Compound & Space group & Case & Method & Remark & Result \\
\hline
zeta-niobium pentoxide & - & zirconium incorporated on the niobium sublattice & DFT (r2SCAN) & - & unpaired-electron count n_unp at a net charge of 0 1; unpaired-electron count n_unp at a net charge of -1 0.0 \\
H-covered pseudomorphic Si₀.₅Ge₀.₅(001)-2×1 with the in-plane lattice of Si, film strain −2.0% & - & reaction H* + H* → H2(g) (recombinative desorption) at neighbouring atoms of two dimers in one row (Si-H and Ge-H), 2.36 nm² cell & transition-state theory on RPBE//r2SCAN+rVV10 & r2SCAN+rVV10 missed its lab check on barriers; one random arrangement of the alloy & log10 k (k in s⁻¹) at 400 °C 1.5; log10 k (k in s⁻¹) at 600 °C 4.5; log10 k (k in s⁻¹) at 800 °C 6.3; log10 k (k in s⁻¹) at 1000 °C 7.6 \\
4H-silicon carbide & P6₃mc, #186 & defect pair of the nitrogen interstitial and the oxygen interstitial, 4H polytype, charge 0, spin 1/2, about Cs symmetry, nucleus: Si with 1 O at 1.81 Å, 1 N at 1.83 Å and 3 C at 1.88 to 1.92 Å, 1.83 Å from the atom with the most spin & PBEsol on HSE06 geometries & this charge is never the stable one; the isotropic part lacks core polarization & Si-29 contact hyperfine constant 12.8 MHz; b(²⁹Si) (A∥ = a + 2b) 0.25 MHz \\
gaseous PtF2 & - & name: platinum difluoride & ωB97M-V//ωB97X-D3(BJ) & - & energy change of the cation on relaxation from the neutral geometry -0.10 eV; anion relaxation energy (E_relaxed − E_neutral geometry) -0.22 eV \\
the aqueous cleavage of the Si-Si bond of SiH2-SiH2 in the ring SiH2(SiH2)4 (a cluster model of amorphous silicon) by F⁻ & - & 3 further explicit waters, etchant at 1 mol/L, associative path & ωB97M-V/SMD//B3LYP-D4 & this method missed its lab check; no saddle was found, so a constrained structure stands in for it & relative electronic energy of TS2 (Si–Si scission, separated reactants = 0) 11.7 kJ mol⁻¹; relative electronic energy of TS3 (Si–O bond forming, separated reactants = 0) 10.4 kJ mol⁻¹ \\
a-InGaZnO₄ with OH coverage of 6.9 nm⁻² & - & surface Zn atom (bonded to 4 O; 2.6 Å below the adsorbate-free surface's top heavy atom) beside intact adsorbed pyridine, coverage 0.86 per nm² & r2SCAN ΔSCF on r2SCAN+rVV10 geometries & its lab check passed, but had no case like this; one small patch, and a learned potential made the glass; the surface is metastable, as it has a lower form; a bond of the surface opens & Zn 2p3/2 binding energy shift relative to the substrate peak -0.10 eV; Zn 2p3/2 CLS in the initial-state approximation, relative to the substrate peak -0.31 eV; Zn 2p3/2 final-state shift vs. the substrate line 0.21 eV \\
CH₃CH(CH₂)NCHCNCCH₂* → CH₃CH(CH₂)NCHCNC* + CH₂* reaction on nickel-terminated δ-Ni₂Si(100) (axes b < a < c) & - & - & harmonic transition-state theory on rev-vdW-DF2 & this method missed its lab check on barriers & log10 of the rate constant of the forward reaction in s⁻¹ at 200 °C -1.4; log10 of the rate constant of the forward reaction in s⁻¹ at 300 °C 1.1; log10 of the rate constant of the forward reaction in s⁻¹ at 400 °C 2.9; log10 of the site-normalized backward rate constant in s⁻¹ at unit coverages, 300 °C 4.2 \\
neutral Ir atom interacting with a neutral Bi atom in vacuum & - & lowest electronic state found, spin-unrestricted & scalar-relativistic r2SCAN & - & net number of unpaired electrons at 0.45 Å 2; net number of unpaired electrons at 0.6 Å 2; net number of unpaired electrons at 0.7 Å 2; net number of unpaired electrons at 0.8 Å 2; net number of unpaired electrons at 0.9 Å 2; net number of unpaired electrons at 1 Å 2 \\
gas-phase dissociative ionization e⁻ + MeCH=NH → HCNH + CH3⁺ + 2 e⁻ & - & parent molecule: ethanimine & r2SCAN-D4//ωB97X-D3(BJ) & - & reaction threshold energy from thermochemistry at 0 K 13.67 eV \\
hydrolytic cleavage of the silicon–oxygen bond of the SiO₂ model compound Si(OSiH₃)₂(OCH₃)-OSiH₃ by H₃O⁺ in aqueous acid & - & 3 further explicit waters, etchant at 1 mol/L, associative path & PBE0-D3(BJ)/SMD//B3LYP-D4 & this method missed its lab check; probably too high, as the hydronium must stay beside the bond & Gibbs energy change ΔG for forming the prereaction complex from the separated reactants at 25 °C 27.9 kJ mol⁻¹; relative Gibbs free energy of TS1 (Si-O bond forming and 2 H transfers, 25 °C, separated reactants set to zero) 89.2 kJ mol⁻¹; relative Gibbs energy of intermediate 1 (adduct, 25 °C, separated reactants = 0) 88.6 kJ mol⁻¹; G(INT2, adduct) − G(separated reactants) at 25 °C 84.8 kJ mol⁻¹; G_rel(TS2) at 25 °C (Si–O bond rupture, isolated reactants = 0) 87.1 kJ mol⁻¹; ΔG(separated reactants → product complex) at 25 °C 43.7 kJ mol⁻¹ \\
β-Si3N4 & P63/m & Bi on Si's site, charge +1, atom: Si with 4 N at 1.73 to 1.77 Å, 3.8 Å from the defect & DFT (r2SCAN) & - & ground-state partial charge on silicon from Bader analysis 3.08 e; defect-induced change in the Bader charge on silicon 0.00 e \\
surface-hydroxylated (0001) α-Al₂O₃ (areal density of bridging OH = 15.3 nm⁻²) & - & Cl atom (bonded to Mo; accepting an H bond from O) of intact adsorbed MoOCl4, coverage 0.73 per nm² & r2SCAN ΔSCF on r2SCAN+rVV10 geometries & not checked against measurements; a bond of the surface opens; less sure, as electrons probably drifted into a level that the hole pulls down & Cl 2p3/2 XPS chemical shift referenced to the Cl atom bonded to Mo in the free MoOCl₄ molecule -3.50 eV; final-state component ΔE_final of the Cl 2p3/2 shift from Cl bonded to Mo in MoOCl₄ gas -0.77 eV \\
oxygen vacancy near the a-SiO₂/a-InGaZnO₄ interface (model 2) & - & 6.6 Å into the amorphous InGaZnO4 from interface 1, total charge 0, reaction: the O vacancy + H2 → 2 H on its cations & DFT (r2SCAN) & one path at one site in one model; not checked against measurements & initial-state energy on the reaction path, measured from the bare neutral site and isolated H₂ 0.51 eV; E_TS − E(site⁰) − E(H₂, gas) 1.64 eV; energy change from the isolated neutral site and gaseous H₂ to the final state -0.19 eV \\
first transition state in the aqueous oxidation of the Si-Si bond of SiH2-Si on an edge of a ten-atom cage cut from silicon and capped with H, as on a (100) face (a cluster model of silicon) by H2O2 & - & 3 further explicit waters, etchant at 1 mol/L, multistep oxidation; at this point: Si-O forms and 2 H transfers & ωB97M-V/SMD//B3LYP-D4 & - & Si–Si(leaving group) Wiberg bond index 0.94; IAO atomic charge at the Si centre 0.20 e; IAO charge on the leaving Si 0.29 e \\
silicon-I & - & defect pair of substitutional carbon and the nitrogen interstitial, charge 0, spin 1/2, about C1 symmetry, nucleus: Si with 4 Si at 2.35 to 2.37 Å, 5.09 Å from the atom with the most spin & PBEsol on HSE06 geometries & - & spin density integrated over the atom's Voronoi cell 0.017 electrons \\
reaction InH₃(OH₂)(g) + e⁻ → InH₃⁻(g) + H₂O(g) & - & - & PBE0-D3(BJ)//ωB97X-D3(BJ) & not checked against measurements & reaction threshold energy from thermochemistry at 0 K -0.17 eV \\